Simulation summary

We ran r2SCAN meta-GGA on Cd₅S₄Se [Imm2] and found that its density is 4.906 g/cm³, its mean distance to the nearest neighbour is 2.554 Å, its lattice constant a is 4.192 Å, its lattice constant b is 20.97 Å, its lattice constant c is 5.925 Å and its mean distance from the Cd site to its 4 nearest neighbours is 2.568 Å. We ran r2SCAN meta-GGA on AgCu₃ [I4/mmm] and found that its density is 9.578 g/cm³, its mean distance to the nearest neighbour is 2.634 Å, its lattice constant a is 3.725 Å, its lattice constant c is 7.460 Å and its mean distance from the Ag site to its 12 nearest neighbours is 2.635 Å.